Compound & Method & Remark & Result \\
\hline
a vacancy of Se in free-standing monolayer SnSe (puckered) & rev-vdW-DF2 & its spin or shape changed in this method; such values missed their lab check & transition level above valence band (+1/0) 0.21 eV; transition level below conduction band (+1/0) 0.80 eV; transition level relative to the vacuum level (+1/0) -4.32 eV \\
an adatom of O on free-standing monolayer ZrNCl (β) & HSE & the same atoms are lower as another defect; a charge is only barely stable; such values missed their lab check & transition level above valence band (0/-2) 2.81 eV; transition level below conduction band (0/-2) 0.08 eV; transition level relative to the vacuum level (0/-2) -4.62 eV \\